Simulation summary

Si(110) with a single hydrogen atom chemisorbed on each first-layer silicon atom, etch step (*Si)SiF3 → *SiF + SiF2(g) (SiF2 leaving; once the site has reacted with 2 HF), supercell cross-section 1.25 nm² by transition-state theory on HSE06-D3(BJ)//r2SCAN+rVV10 with a CCSD(T) cluster correction (remark: r2SCAN+rVV10 missed its lab check on barriers; a lower path may exist) → log10 rate constant for passage through the transition state (s⁻¹, T = 25 °C) -19.3, log10 rate constant for passage through the transition state (s⁻¹, T = 250 °C) -5.2, log10 rate constant for passage through the transition state (s⁻¹, T = 600 °C) 2.4
hydroxylated α-Al2O3(0001) surface with 15.3 bridging OH groups per nm², C atom (bonded to 3 H and C; one of 8 alike) of intact adsorbed Ti(OiPr)4, coverage 0.73 × 10¹⁴ cm⁻² by r2SCAN ΔSCF on r2SCAN+rVV10 geometries (remark: not checked against measurements) → core-level C 1s binding-energy shift (relative to C bonded to 3 H and C in gaseous Ti(OiPr)4) -0.74 eV, initial-state part of the C 1s shift (relative to C bonded to 3 H and C in gaseous Ti(OiPr)4) 0.05 eV
CH3CCH2(a) → CH2CCH2(a) + H(a) on the Al-terminated (100) face of NiAl by r2SCAN+rVV10//rev-vdW-DF2 (remark: the same calculation in rev-vdW-DF2 missed its lab check) → E_a from the adsorbed reactant 1.00 eV
zincblende CdTe, tellurium-site phosphorus by DD-RSH-CAM (remark: a charge may not be stable; this method missed its lab check) → highest stable charge q 1 e
α-cristobalite SiO2(101) with 4.9 F per nm², ligand transfer F* + Ga(NMe2)3 → NMe2* + GaF(NMe2)2, which hands NMe2 to a top Si atom (originally bonded to 3 O and 1 F), 1.63 nm² cell by RPBE//r2SCAN+rVV10 (remark: r2SCAN+rVV10 missed its lab check on barriers; a lower path may exist) → activation energy from the initial state 0.57 eV, transition-state energy relative to the separated reactants 0.99 eV, E_TS − E_products(ads) 0.55 eV, overall barrier including desorption (largest rise from any state to a later one) 0.99 eV
(2×1)-reconstructed Si0.5Ge0.5(100) with each dimer atom capped by a single H, surface Si atom (bonded to 2 Si and Ge, and to In of the adsorbate; level with the adsorbate-free surface's top heavy atom) beside the adsorbed product of the step Si-H* + InMe3 → Si-InMe2* + CH4, coverage 0.82 × 10¹⁴ cm⁻² by r2SCAN+rVV10 (remark: one random arrangement of the alloy; the product may have lower forms) → minimum bond distance r_min(Si–Si) 2.35 Å, maximum Si–Si bond length 2.36 Å, d_Si-Ge 2.48 Å, bond length between surface Si and adsorbate In 2.61 Å
Si–Ge bond oxidation in Si(OH)3-Ge(SiH3)3 (SiGe model cluster) by aqueous HO2⁻, 3 extra explicit H2O, [etchant] = 1 M, multistep oxidation pathway by ωB97M-V/SMD//B3LYP-D4 (remark: this method missed its lab check) → G(product complex) − G(separated reactants) at 25 °C -450.0 kJ/mol
cuprite Cu2O, copper-site scandium by r²SCAN → shortest Sc–O bond length, q = +2 2.01 Å, distance of the Sc atom from the lattice site, charge +2 1.23 Å, shortest Sc–O bond length, q = +1 2.01 Å, distance of the Sc atom from the lattice site, charge +1 1.21 Å, shortest Sc–O bond length, q = 0 2.01 Å, distance of the Sc atom from the lattice site, charge 0 1.21 Å
Ta2N (P-3m1, trigonal), suspended 0.62 nm diameter [10-10]-oriented nanowire, modeled as a periodic Ta8N4 cell of 12 atoms by RPBE on rescaled r2SCAN geometries (remark: this method missed its lab check on elements' work functions) → WF 3.63 eV
m-HfO2, oxygen-site selenium, threefold-coordinated O site, neutral charge state, Se relaxed off-site, defect concentration 1 × 10²⁰ cm⁻³ by PBEsol (partly with r2SCAN force constants) + T-matrix and Boltzmann transport (remark: the same calculation in r2SCAN missed its lab check; the host's anharmonic force constants fit less well than usual) → ⟨τ_ph-def⁻¹⟩ at 1.5 THz (IFC perturbation only) 3.8 ns⁻¹, ⟨τ_ph-def⁻¹⟩ at 2 THz (IFC perturbation only) 16 ns⁻¹, ⟨τ_ph-def⁻¹⟩ at 3 THz (IFC perturbation only) 61 ns⁻¹, ⟨τ_ph-def⁻¹⟩ at 4 THz (IFC perturbation only) 72 ns⁻¹, ⟨τ_ph-def⁻¹⟩ at 6 THz (IFC perturbation only) 120 ns⁻¹, ⟨τ_ph-def⁻¹⟩ at 8 THz (IFC perturbation only) 130 ns⁻¹
second saddle point on the aqueous HF2⁻/NH4⁺ cleavage path of the Si-Ge bond of Si(OH)3-GeH3 (cluster model of SiGe), HF2⁻ attacking, 3 further explicit waters, etchant at 1 mol/L, its parts already together, associative path; at this point: Si-Ge breaks by ωB97M-V/SMD//B3LYP-D4 → WBI of the Si–Ge bond to the leaving group 0.25, partial charge on the central Si from IAO population analysis 1.91 e, intrinsic atomic orbital (IAO) charge of the departing germanium -0.35 e
H transfer to the surface (SiH3CH3* → SiH2CH3* + H*) on the Si-terminated Mo3Si(110) slab with a preadsorbed O layer of 17.0 atoms nm⁻², cell cross-section 1.35 nm^2 by rev-vdW-DF2 (remark: this method missed its lab check on clean surfaces' barriers; the layer has a lower arrangement that the search missed; the surface itself rearranges; counts from the reactant's rearranged layer; the top may be too high, as its layer is in a higher form than the reactant's; the search may have missed a lower arrangement of the layer; may include a further rebuilding of the surface) → transition-state energy referenced to the vapour-phase reactant 0.38 eV
4-atom Al cluster on TiN(111) terminated by a complete F layer at the positions of the next N layer, no chemical reaction with the support by r2SCAN+rVV10 (remark: this method missed its lab check; rests on an intact structure that is metastable against reacting with the surface; an idealized termination) → heaped or upright form energy, taken relative to the flat-lying form -0.06 eV
ZnTe (F-43m), P on Zn's site, charge +1, no free-carrier scattering, 1e20 defects/cm³ by PBEsol (partly with r2SCAN force constants) + T-matrix and Boltzmann transport (remark: the same calculation in r2SCAN missed its lab check on dopants that give free carriers; the defect's scattering is probably a little low; from a small supercell, whose images affect the defect strongly) → phonon thermal conductivity at 200 K 10.2 W m⁻¹ K⁻¹, phonon thermal conductivity at 400 K 6.03 W m⁻¹ K⁻¹, phonon thermal conductivity at 600 K 4.26 W m⁻¹ K⁻¹
OsAl (Pm-3m, cubic), osmium-site lanthanum, rich limits from the elemental reference phases or the onset of spontaneous vacancy formation, neglecting secondary compound phases by optB86b-vdW on r2SCAN geometries (remark: not checked against measurements) → dissolution energy of La from bulk La (Os-rich) 2.75 eV, dissolution energy of La from bulk La (Al-rich) 2.02 eV
cubic Y2O3, yttrium-site cobalt, Q = -2, S = 1, Y site, CN 6, avg. d(Y–O) = 2.28 Å, ~C1 by DD-PBE0 on HSE06 geometries → total cobalt spin population 2.14 electrons, total oxygen spin population -0.03 electrons, total yttrium spin population -0.11 electrons
WCl5(a) → WCl4(a) + Cl(a) on Si-terminated t-WSi2(112) predosed to a coverage of 5.6 I atoms/nm², cell cross-section 1.24 nm^2 by rev-vdW-DF2 (remark: this method missed its lab check on clean surfaces' barriers; the surface itself rearranges; the layer rearranges into a higher form than its reference, and a lower one may exist; the layer has a lower arrangement that the search missed; may include a further rebuilding of the surface) → E_a from the adsorbed reactant 0.24 eV
Si3H8* dissociation to SiH3SiH2SiH2* + H* on the (112) face of Si-terminated tetragonal MoSi2 carrying 2.4 (CH3)3CN per nm², cell cross-section 1.65 nm^2 by RPBE//rev-vdW-DF2 → reverse reaction barrier with respect to separately adsorbed products 1.66 eV, transition-state energy referenced to the vapour-phase reactant 1.67 eV
zincblende GaAs, vacant arsenic site neighboring gallium-site boron, charge +3, C3v symmetry, local vibrational mode: the 2nd highest of 2 by HSE06 at r2SCAN's lattice → harmonic mode frequency ω (64-site supercell, Brillouin zone sampled at one point) 386 cm-1
regular Si–O bond in the interfacial region of SiO2 on Si(001), 0.5 Å into the Si from interface 1, total charge 0, reaction: Si-O + H2 → Si-H + H-O by HISS (remark: one path at one site in one model; not checked against measurements) → energy of the reaction-path starting point relative to the neutral site and H2 at infinite separation 0.12 eV, relative energy of the transition state (zero: separated neutral site and H2 gas molecule) 2.36 eV, FS energy referenced to the separated reactants, neutral site and gas-phase H2 1.16 eV
Si2N2O (Cmc2_1, orthorhombic), nitrogen-on-oxygen antisite neighboring silicon-site boron, most favourable atomic arrangement for each defect charge by r²SCAN (remark: the supercell may bias an open shell's anisotropy; not checked against measurements) → minimum principal component of the elastic dipole tensor, charge state +1, Fermi level at the valence band maximum (positive for expansion) -6.0 eV, intermediate principal value of the force dipole tensor (elastic dipole, positive for dilation of the crystal) in the +1 charge state, E_F at the valence band top -2.6 eV, maximum principal elastic dipole, charge +1, E_F − E_VBM = 0 (positive for expansion) 0.4 eV
otherwise H-saturated Ge(110), reaction AsH2* + H* → AsH* + H2(g) (elimination from an adsorbed fragment; the group's H leaves with the other site's H) at two bonded surface atoms (Ge-AsH2 and Ge-H), periodic surface cell, 1.36 nm² by RPBE//r2SCAN+rVV10 (remark: not checked against measurements) → reaction energy to infinitely separated products (best site among those sampled) 1.03 eV
amorphous In-Zn oxide (In:Zn = 1:5), O atom (bonded to 4 Zn; 3.77 Å from the defect) at interstitial H (charge +1; as a hydroxyl; nearest metals Zn at 2.4 Å, Zn at 2.5 Å, Zn at 2.5 Å, Zn at 2.6 Å and In at 2.7 Å) by HSE06 on r2SCAN geometries (remark: such values missed their lab check; a learned potential made the glass) → NQCC C_Q for ¹⁷O 1.25 MHz
Mo(110)/monoclinic HfO2(010)/Mo(110) stack, Hf atom (bonded to 6 O at 2.08 to 2.38 Å; 3.9 Å from the defect's centre; 2.8 Å into the monoclinic HfO2(010) from the electrode's outer plane) at H on O's site (1.8 Å into the monoclinic HfO2(010) from the electrode's outer plane) in a stack by PBEsol ΔSCF on r2SCAN geometries (remark: atoms' shifts narrowly missed their lab check; one small model of the interface; atoms move off their sites; a final state screened by an electron from the metal, up to 1 eV under the poorly screened one; the oxide's binding energies are probably too high) → Hf 4f BE shift vs. HfF4(g) (solid from E_F, gas from E_vac) -8.92 eV